antifluorite Mg₂Pb (pressure: 2 GPa) was studied in HSE06, where its computed band-gap energy equals 0.30 eV.

Within r²SCAN, Cu is found to have a density of states within about 0.2 eV of the Fermi energy of 0.277 states/eV per atom and a mean Fermi velocity ⟨vF⟩ of 11.77 10⁵ m/s.

Within PBE, antifluorite Li₂Te is found to have a reciprocal of the direction-averaged inverse hole effective mass of 0.469 m₀.

Within PBE, Al4B3P7 [Cm] (+0.5% biaxial strain in the (001) plane) is found to have a length of lattice vector a of 16.00 Å, a b of 3.570 Å, a cell parameter along the c axis of 8.848 Å, a mass density of 2.543 g/cm^3, a mean distance to the closest neighbouring atom of 2.118 Å and a minimum first-shell distance around Al of 2.300 Å.